B2 RuAl | GGA-PBEsol | average DOS within approximately ±0.4 eV of the Fermi level: 0.750 states/eV per atom
Sc2Pt4AlSi (Amm2), Zn_Pt (next to 2 Al, 4 Pt, 4 Sc and 1 Si), substitution level 1/24 | HSE | average DOS within approximately ±0.4 eV of the Fermi level: 0.219 states/eV per atom
La2Ag3CuSn4 (P-4m2), neutral Ag-on-Sn antisite (site 2 of 3), 30-atom cell | GGA-PBEsol | average DOS within approximately ±0.4 eV of the Fermi level: 0.401 states/eV per atom
InAlNSb (P3m1), neutral Al_In, periodic cell with 36 atoms | r²SCAN | average DOS within approximately ±0.4 eV of the Fermi level: 0.212 states/eV per atom
Sc5Si2Sb (Fmmm), Ta_Sc (4-fold site), substitution level 1/20 | r2SCAN+SOC | average DOS within approximately ±0.4 eV of the Fermi level: 1.076 states/eV per atom
TiPd3 (I4/mmm), Au substituting for Pd (site 2 of 2), 1 in 24 | vdW-DF3-opt1 | average DOS within approximately ±0.4 eV of the Fermi level: 0.606 states/eV per atom
NbS (P-3m1), B_S, substitution level 1/18 | r²SCAN | average DOS within approximately ±0.4 eV of the Fermi level: 0.584 states/eV per atom
LaIr2B2N (I4/mmm), Pb substituting for Ir, 1 in 10 | HSEsol | average DOS within approximately ±0.4 eV of the Fermi level: 0.229 states/eV per atom